First-principles data

r²SCAN predicts that Sc₄HfCo₅ in No. 123 has a perceptual lightness L* of 73, a color coordinate a* of -2, a yellowness (b*) of -5 and a C*ab of 5. r2SCAN+rVV10 gives BaAg2GeSe3S in Cm a conduction-band effective mass of 0.19 m₀. r²SCAN predicts that BaSr₆Ca₂ in No. 12 has a μ_Ba of 0.04 μB. r²SCAN predicts that Ca₂HfNbAs₄ in No. 10 has a minimum niobium–arsenic bond distance d_min of 2.68 Å, a minimum hafnium–arsenic bond distance d_min of 2.71 Å and a minimum calcium–arsenic bond distance d_min of 2.90 Å.